In on Si's site at the 90° Shockley partial in Si [Fd-3m] (Burgers vector 1/6⟨112⟩, line along ⟨110⟩, glide plane (111), core structure: glide set, with the single-period reconstruction, one defect per 15.4 Å of line) was studied in r2SCAN (remark: not checked against measurements), where its transition level above the bulk valence band (0/-1, in the bulk) equals 0.07 eV.
Within r2SCAN, substitutional As on the N site at a mixed-type threading dislocation with b = a + c in GaN [P63mc] (b = 1/3⟨11-23⟩, line direction [0001], slip plane (1-100), lowest-energy core found, one defect every 10.4 Å along the line) (remark: not checked against measurements) is found to have a transition level above the bulk valence band (+2/+1, at the core) of 0.72 eV, a transition level above the bulk valence band (+1/0, at the core) of 0.88 eV and a transition level above the bulk valence band (+1/0, in the bulk) of 0.07 eV.
Within r2SCAN, Ti_Si at the Si core of the basal-plane 90° Shockley partial dislocation in SiC [P63mc] (4H polytype, Burgers vector 1/3⟨1-100⟩, line along ⟨11-20⟩, glide plane (0001), core structure: glide set, with the double-period reconstruction, one defect per 12.3 Å of line) (remark: not checked against measurements) is found to have a transition level above the bulk valence band (0/-1, at the core) of 2.16 eV.
Within r2SCAN, Mn_Ga substitutional defect at a 90° Shockley partial with As core in GaAs [F-43m] (Burgers vector 1/6⟨112⟩, line along ⟨110⟩, glide plane (111), core structure: glide set, with the double-period reconstruction, one defect per 16.0 Å of line) (remark: not checked against measurements) is found to have a transition level above the bulk valence band (0/-1, in the bulk) of 0.11 eV.
H on an interstitial site at the Shockley partial with a 30° angle between Burgers vector and dislocation line in Ge [Fd-3m] (Burgers vector 1/6⟨112⟩, line along ⟨110⟩, glide plane (111), core structure: glide set, with its core atoms paired along the line, one defect per 16.1 Å of line) was studied in r2SCAN (remark: not checked against measurements), where its transition level above the bulk valence band (+1/-1, at the core) equals 0.17 eV and its transition level above the bulk valence band (+1/-1, in the bulk) equals 0.29 eV.
Within r2SCAN, As_C at a Lomer edge dislocation in C [Fd-3m] (Burgers vector 1/2⟨110⟩, line along ⟨110⟩, glide plane (001), core structure: 5/7 ring, one defect per 10.1 Å of line) (remark: not checked against measurements; the crystal between the cell's cores is strongly sheared) is found to have a transition level above the bulk valence band (+1/0, at the core) of 2.20 eV, a transition level above the bulk valence band (0/-1, at the core) of 3.15 eV and a transition level above the bulk valence band (+1/0, in the bulk) of 4.22 eV.